DFT results

According to TASK, AgScS2 [I-42d, No. 122] (remark: doubtful) has a direction-averaged hole mass m_h (harmonic mean) of 1.561 mₑ.
At the DFT-r2SCAN level, OsAl2 [Pnma, No. 62] shows a DOS near E_F (about ±0.4 eV) of 0.327 states/eV per atom.
At the DFT-PBEsol level, Ir2Sn2SeS [P-1, No. 2] (m/n superlattice, m = 4, n = 4) shows a direction-averaged hole mass m_h (harmonic mean) of 0.352 mₑ.
According to PET-OMat-S (machine-learned potential), AuAg2S2 [I4/mmm, No. 139] has an E_form of -0.04 eV/atom.
According to DFT-HSE06, BaSrS6 [C2, No. 5] (m/n superlattice, m = 1, n = 1) has a theoretical band gap E_g of 2.27 eV.
At the RPA@r2SCAN level, RbScSe2 [R3m, No. 160] shows an E_form of -1.83 eV/atom.
According to HSE06+BSE, SrPbH2O2ClBr [P3m1, No. 156] (m/n superlattice, m = 2, n = 2) has a median photon energy of the optical transitions of 6.658 eV.
According to MACE-MPA-0 (machine-learned potential), ZrScCu4Ag6 [Pmm2, No. 25] (m/n superlattice, m = 1, n = 1) has a Hill-averaged shear modulus G_H of 43.96 GPa, a Hill Young's modulus E_H of 115.8 GPa, an isotropic Poisson ratio (VRH) of 0.317, a longitudinal acoustic velocity (polycrystalline average) of 4.361 km s⁻¹, a v_t (polycrystal) of 2.258 km s⁻¹ and a Debye temperature from elastic constants of 294.7 K.
At the DFT-r2SCAN level, ZrTaV2Ge2 [P4mm, No. 99] shows an atomic volume of 16.0 Å³ per atom.
According to DFT-PBEsol, Sr2La2LiCuS2Te4 [C2/m] (2 + 2 superlattice) has an E_form of -1.51 eV/atom.
At the DFT-r2SCAN level, CdSc2O [R-3m, No. 166] shows an atomic volume of 16.6 Å³ per atom.
According to SevenNet-0 (machine-learned potential), Sc4AuCu2Cd [R-3m, No. 166] has an atomic volume of 19.2 Å³ per atom.
At the DFT-PBEsol level, Ba2CuAgSb2 [P-3m1, No. 164] (m/n superlattice, m = 2, n = 2) shows a K_0 of 48 GPa.
At the TPSS level, Hf2O [P-3m1, No. 164] shows a theoretical band gap E_g of 0.00 eV.
At the DFT-r2SCAN level, Pt4CuAuIn2 [P4/nmm] (2 + 2 superlattice) shows a density of 16.31 g/cc, an average nearest-neighbor distance of 2.788 Å, a length of lattice vector a of 4.114 Å, a c lattice constant of 15.29 Å, a mean Cu–neighbor distance (12 nearest neighbors) of 2.807 Å and a mean Au–neighbor distance (12 nearest neighbors) of 2.877 Å.
According to DFT-r2SCAN, ZrNb2N [P4/nmm] has a DOS near E_F (about ±0.4 eV) of 0.751 states/eV per atom.
At the evGW@r2SCAN level, Zn2SnGeAs4 [I-4] (1 + 1 superlattice) (remark: doubtful: a label or description may not fit the structure that was computed) shows a theoretical band gap E_g of 0.91 eV.
At the DFT-r2SCAN level, Nb6InSn [P-4m2, No. 115] (m/n superlattice, m = 2, n = 2) (remark: doubtful: the average over energy may be far from the value at the Fermi level itself, and can even change the other way) shows a DOS near E_F (about ±0.4 eV) of 1.170 states/eV per atom.
According to PET-OMat-S (machine-learned potential), NiPt2Zn [P4/mmm, No. 123] has a Hill-averaged shear modulus G_H of 65.28 GPa, a Hill Young's modulus E_H of 176.1 GPa, a single-crystal elastic constant C11 of 266.0 GPa, a single-crystal elastic constant C12 of 162.3 GPa, a single-crystal elastic constant C13 of 169.0 GPa and a single-crystal elastic constant C33 of 220.2 GPa.
According to DFT-r2SCAN, Mg3Cd3S2Te4 [Cm] has an electron effective mass m* of 0.16 mₑ.
At the MN12-L level, AlGaSSe2 [Imm2, No. 44] (m/n superlattice, m = 1, n = 1) shows a median photon energy of the optical transitions of 6.378 eV.
According to DFT-r2SCAN, TiGeO4 [P2_1, No. 4] (m/n superlattice, m = 4, n = 4) has an electron effective mass m* of 3.52 mₑ.
At the r2SCAN+SOC level, Pb2Si5Ge5 [Pm] (1 + 1 superlattice) shows a theoretical band gap E_g of 0.00 eV.
At the TM level, D0a TaNi3 (remark: doubtful: it includes the strain energy of another functional's geometry) shows an E_form of -0.34 eV/atom.
At the DFT-PBEsol level, CrB-type VB shows a DOS near E_F (about ±0.4 eV) of 0.322 states/eV per atom.
At the vdW-DF3-opt1 level, Nb2GaC [R3m] (remark: doubtful: it includes the strain energy of another functional's geometry) shows an E_form of -0.60 eV/atom.
At the DFT-r2SCAN level, Mg4Ta2Pd3Pt3 [P4/mmm] (1 + 1 superlattice) shows an E_form of -0.70 eV/atom.
At the DFT-r2SCAN level, ZrNb2Mn [P4/mmm, No. 123] shows an atomic volume of 17.3 Å³ per atom.
According to DFT-PBEsol, Ru2Ni4Al2C [P4/mmm, No. 123] has an atomic volume of 11.4 Å³ per atom.
According to PET-MAD-S 1.6 (machine-learned potential), Hf4GaSn [P4/mcc, No. 124] (m/n superlattice, m = 1, n = 1) has an E_form of -0.39 eV/atom.
According to LDA (VWN), a two-dimensional structure of TaS2 (2L, θ = 180°, S atop S) has a theoretical band gap E_g of 0.00 eV.
According to DFT-HSE06, Hf2GaC [R3m] has an atomic volume of 16.4 Å³ per atom.